{"compound": "clean RuAl(110)", "system": "surface Ru atom (bonded to 6 Al and 4 Ru, and to 2 Cl of the adsorbate; 0.2 Å above the adsorbate-free surface's top heavy atom) beside reacted MoCl5 (split into Cl4Mo (on Al and Ru) and Cl (on Al and Ru)), coverage 1.00 × 10¹⁴ cm⁻²", "method": "r²SCAN ΔSCF on r²SCAN+rVV10 geometries", "remark": "its lab check passed, but had no case like this; other products may be lower", "Ru 3d5/2 binding energy shift relative to the substrate peak [eV]": 0.12, "initial-state Ru 3d5/2 chemical shift referenced to the substrate signal [eV]": 0.33, "final-state contribution to the Ru 3d5/2 core-level shift relative to the substrate peak [eV]": -0.21}